We ran PBEsol on ZnIn₂TiN₄ (No. 187) and found that its mass per unit volume is 6.299 g cm⁻³, its mean distance to the closest neighbouring atom is 2.050 Å, its lattice parameter along the a axis is 3.466 Å, its c-axis lattice parameter is 10.11 Å and its ⟨d_NN⟩ (Zn site, 3-fold coordination) is 2.001 Å.

In experiments on unstrained SrCoO3 (perovskite, Pm-3m), the density is 5.605 g/cm³ (from unit-cell volume). We ran PBEsol on cubic perovskite SrCoO3 (Pm-3m) (-1% biaxial strain in the (001) plane) and found that its mass per unit volume is 6.043 g cm⁻³, its mean distance to the closest neighbouring atom is 2.033 Å, its minimum first-shell coordination distance d_min of O is 1.869 Å, its longest O bond length in the first coordination shell is 1.912 Å and its ε_⊥ (normal to the (001) plane) is 1.278 %.